compound  symmetry  case  functional  remark  formation energy E$_f$ [eV]
GaAlBi$_2$  R3m, #160  neutral bismuth-site vacancy (V$_\text{Bi}$) (next to 3 Al and 1 Ga), 28-atom cell, from the pure elements  DFT (PBEsol)  -  2.34
Ca3IrSn3  P-1  neutral Ca interstitial, 28-atom cell, from the pure elements  DFT (LDA)  doubtful: it includes the strain energy of another functional's geometry  0.24
MgScCrS$_4$  Imma, #74  neutral chromium-on-magnesium antisite defect (Cr$_\text{Mg}$), 28-atom cell, from the pure elements  optB88-vdW  doubtful: it includes the strain energy of another functional's geometry  2.43
La₂FeSnO₆  R3̄, No. 148  neutral vacant Sn site, 40 atoms per supercell, pure elements as reference  r2SCAN+rVV10  not the ground state  0.40
ScIn$_6$AlN$_8$  C2/m, #12  neutral nitrogen-site vacancy (V$_\text{N}$) (site 3 of 4), 32-atom cell, from the pure elements  DFT (PBEsol)  -  2.31
Hf$_3$IrAu$_2$Al$_3$  P31m, #157  neutral iridium-on-aluminum antisite defect (Ir$_\text{Al}$), 27-atom cell, from the pure elements  r2SCAN+SOC  doubtful: it includes the strain energy of another functional's geometry  1.07
Sc$_4$Pd$_2$AgGa  R-3m, #166  neutral silver-site vacancy (V$_\text{Ag}$), 32-atom cell, from the pure elements  SG4  doubtful: it includes the strain energy of another functional's geometry  1.13
Ta$_2$Sn$_3$S$_2$Se$_8$  P3m1, #156  neutral selenium-site vacancy (V$_\text{Se}$) (site 6 of 8), 45-atom cell, from the pure elements  optB88-vdW  doubtful: it includes the strain energy of another functional's geometry  0.81
Zr$_6$BiSb  Pm-3, #200  neutral bismuth-on-antimony antisite defect (Bi$_\text{Sb}$), 32-atom cell, from the pure elements  hybrid DFT (HSE06)  doubtful: it includes the strain energy of another functional's geometry  0.74
TaNbNi  Fmmm, #69  neutral tantalum-site vacancy (V$_\text{Ta}$), 36-atom cell, from the pure elements  MACE-MPA-0 (machine-learned potential)  -  3.13
Ba$_2$Ag$_4$BiAs$_3$  P-4m2, #115  neutral silver-site vacancy (V$_\text{Ag}$) (site 1 of 3), 30-atom cell, from the pure elements  DFT (PBEsol)  -  0.76
BaLa5S8  I-4  neutral La vacancy (site 1 of 2), 28-atom cell, from the pure elements  r2SCAN+D4  doubtful: the cell, or its vacuum, may be too small for this result  4.68
TaPt$_3$Se$_6$Te$_2$  P3m1, #156  neutral tellurium-on-platinum antisite defect (Te$_\text{Pt}$) (site 3 of 3), 36-atom cell, from the pure elements  HSE06+D3(BJ)  doubtful: it includes the strain energy of another functional's geometry  1.69
Nb2WMoSe8  P1  neutral Nb vacancy (site 1 of 2), 24-atom cell, from the pure elements  optB88-vdW  doubtful: it includes the strain energy of another functional's geometry  4.66
Bi$_2$InSe$_4$I  C2/m, #12  neutral bismuth interstitial (Bi$_\text{i}$), 24-atom cell, from the pure elements  DFT (PBEsol)  -  1.71
SrMg$_8$Ir$_4$  I4/mmm, #139  neutral magnesium interstitial (Mg$_\text{i}$), 52-atom cell, from the pure elements  SCAN+rVV10  doubtful: it includes the strain energy of another functional's geometry  1.90
SnGe$_8$Si$_3$  Pmm2, #25  neutral silicon-site vacancy (V$_\text{Si}$) (site 2 of 3), 24-atom cell, from the pure elements  DFT (PBEsol)  -  2.52
LiHAlPO5  P-1  neutral Al vacancy (site 2 of 2), 36-atom cell, from the pure elements  DFT (PBEsol)  -  13.25
Ti$_2$WTa$_2$C$_5$  R3m, #160  neutral carbon-site vacancy (V$_\text{C}$) (next to 3 Ta and 3 W), 40-atom cell, from the pure elements  hybrid DFT (HSE06)  doubtful: it includes the strain energy of another functional's geometry  -0.45
K$_2$NbRuO$_6$  Fm-3m, #225  neutral ruthenium-site vacancy (V$_\text{Ru}$), 40-atom cell, from the pure elements  hybrid DFT (HSE06)  doubtful: it includes the strain energy of another functional's geometry  10.04
MgCo  Fd-3m, #227  neutral magnesium-site vacancy (V$_\text{Mg}$), 24-atom cell, Co-rich  TM  doubtful: it includes the strain energy of another functional's geometry  2.20
In$_5$AlAs$_2$Sb$_4$  P1, #1  neutral indium-site vacancy (V$_\text{In}$) (site 1 of 5), 36-atom cell, from the pure elements  SOGGA  doubtful: it includes the strain energy of another functional's geometry  2.92
EuBrI  Pnma, #62  neutral bromine-site vacancy (V$_\text{Br}$), 24-atom cell, from the pure elements  DFT (PBEsol)  -  3.69
Pt$_2$NiAl$_3$  R3m, #160  neutral aluminum interstitial (Al$_\text{i}$), 24-atom cell, from the pure elements  OFR2  doubtful: it includes the strain energy of another functional's geometry  -2.55